Task: estimate the DFT (PBE) result for CrWCN (space group P3m1, #156) (remark: doubtful: it includes the strain energy of another functional's geometry).
Answer: ΔEf -0.25 eV atom⁻¹

Task: estimate the WC result for NiFe (space group P6̄m2, #187).
Answer: ΔEf 0.01 eV atom⁻¹

Task: estimate the MACE-MPA-0 (machine-learned potential) result for Hf2SiGe (space group Pmmm).
Answer: ΔEf -0.45 eV atom⁻¹

Task: estimate the PET-OMat-S (machine-learned potential) result for In₅AlSb₆ (space group Cm, #8).
Answer: ΔEf -0.11 eV atom⁻¹

Q: What does PET-MAD-S 1.6 (machine-learned potential) give for Zn2Cd2SeTe3 (space group R3m)?
A: The ΔEf is -0.63 eV atom⁻¹.

Task: estimate the vdW-DF2 result for PbPSe₃ (space group P2₁/c, #14).
Answer: ΔEf -0.36 eV atom⁻¹

Task: estimate the PW91 result for Sc2InGaSe6 (space group R3) (remark: doubtful: it includes the strain energy of another functional's geometry).
Answer: ΔEf -1.03 eV atom⁻¹

Task: estimate the DFT (PBE) result for Al₂ScInN₄ (space group I4̄m2, #119).
Answer: ΔEf -1.03 eV atom⁻¹

Task: estimate the DFT (PBEsol) result for TiNiSi₄ (space group R3̄m, #166).
Answer: ΔEf -0.43 eV atom⁻¹

Task: estimate the PET-MAD-S 1.6 (machine-learned potential) result for a 2D sheet of MoTaSe₄.
Answer: ΔEf -0.83 eV atom⁻¹

Task: estimate the rev-vdW-DF2 result for Ge₂As₂Te₅ (space group P3m1, #156) (P3m1 site ordering, fraction of unlike pairs = 29%).
Answer: ΔEf -0.05 eV atom⁻¹

Task: estimate the DFT (PBEsol) result for PtGeSeTe (space group P4/mmm, #123).
Answer: ΔEf -0.14 eV atom⁻¹

Q: What does r2SCAN+rVV10 give for WMoSe₂Te₂ (space group P3m1, #156) (remark: doubtful: it includes the strain energy of another functional's geometry)?
A: The ΔEf is -0.41 eV atom⁻¹.

Q: What does r2SCAN meta-GGA give for Tl₃AsO₃ (space group R3m, #160)?
A: The ΔEf is -0.95 eV atom⁻¹.

Q: What does PBE+U give for Eu₂MgTi₃O₉ (space group Fmm2, #42)?
A: The ΔEf is -3.40 eV atom⁻¹.

Q: What does PET-OMat-S (machine-learned potential) give for CoAl₄ (space group I4/mmm, #139)?
A: The ΔEf is -0.22 eV atom⁻¹.
Experiment gives CoAl4 (phase not stated) a formation enthalpy of -38.5 kcal/mol (298 K).